DFT results

crystal & symmetry & system & theory & result \\
\hline
In$_{2}$Zn$_{2}$MgO$_{6}$ & R3m, #160 & (11$\bar{2}$0) plane strained biaxially by -2% & DFT-PBEsol & E$_{strained}$ − E$_{unstrained}$ 5.330 meV per atom; average in-plane stress (tensile positive) -3.284 GPa \\
ordered ZnS$_{0.6}$Te$_{0.4}$ & C2, #5 & under uniaxial strain of +1.5% in the [010] direction & Stillinger-Weber (force field) & E$_{strained}$ − E$_{unstrained}$ 1.163 meV per atom; σ (uniaxial, tension positive) 1.072 GPa \\
MgGeP2O8 & C2/m & +2% uniaxial strain along [001], other dimensions held & DFT-r2SCAN & E$_{strained}$ − E$_{unstrained}$ 1.631 meV per atom; σ (uniaxial, tension positive) 2.452 GPa \\
A-La$_{2}$O$_{3}$ & - & (10$\bar{1}$0) plane strained biaxially by +0.8% & DFT-r2SCAN & E$_{strained}$ − E$_{unstrained}$ 0.656 meV per atom; average in-plane stress (tensile positive) 0.915 GPa \\
Al$_{2}$InYN$_{4}$ & I$\bar{4}$, #82 & (001) plane strained biaxially by +3% & DFT (LDA) & E$_{strained}$ − E$_{unstrained}$ 5.944 meV per atom; average in-plane stress (tensile positive) 2.214 GPa \\
RuPdF$_{6}$ & R$\bar{3}$, #148 & +1% biaxial strain in (0001), no Poisson relaxation & SevenNet-0 (machine-learned potential) & E$_{strained}$ − E$_{unstrained}$ 0.192 meV per atom; average in-plane stress (tensile positive) 0.212 GPa \\
MgTe & R$\bar{3}$m, #166 & under uniaxial strain of -2% in the [11$\bar{2}$0] direction & r2SCAN+D3(BJ) & E$_{strained}$ − E$_{unstrained}$ 1.536 meV per atom; σ (uniaxial, tension positive) -0.753 GPa \\
AlB$_{4}$N$_{5}$ & I$\bar{4}$m2, #119 & -2.25% biaxial strain in (001), no Poisson relaxation & TPSS & E$_{strained}$ − E$_{unstrained}$ 18.24 meV per atom; average in-plane stress (tensile positive) -19.68 GPa \\
Ag3Sb & Pmmn & +0.75% biaxial strain in the (010) plane & PET-OMat-S (machine-learned potential) & E$_{strained}$ − E$_{unstrained}$ 0.520 meV per atom; average in-plane stress (tensile positive) 0.586 GPa \\
Cd4SSe2Te & R3m & -1% biaxial strain in the (10-10) plane & BEEF-vdW & E$_{strained}$ − E$_{unstrained}$ 1.409 meV per atom; average in-plane stress (tensile positive) -0.600 GPa \\
SrAl2O4 & C2 & +1.5% biaxial strain in the (010) plane & DFT-r2SCAN & E$_{strained}$ − E$_{unstrained}$ 2.812 meV per atom; average in-plane stress (tensile positive) 2.153 GPa \\
K2ZnGeCl6 & R3 & +1.5% biaxial strain in the (10-10) plane & DFT-PBEsol & E$_{strained}$ − E$_{unstrained}$ 0.321 meV per atom; average in-plane stress (tensile positive) 0.112 GPa \\